At the LDA on r²SCAN+rVV10 geometries level, a vacuum-separated HfO$_{2}$ (100) slab containing 6 cation planes and constructed from the non-centrosymmetric orthorhombic structure (space group Pca2_1) (polar axis c, 1×2 cell, bare, doped with 1 Ti for Hf per 51 Å² cell, dopants in the second cation layer) (remark: not checked against measurements) shows a dopant solution energy (rutile TiO$_{2}$ consumed, monoclinic HfO$_{2}$ formed) of 0.089 eV per Ti and a ΔE$_{vac}$(doped) − ΔE$_{vac}$(undoped) with ΔE$_{vac}$ taken as dopant-side face minus far face of -0.02 eV.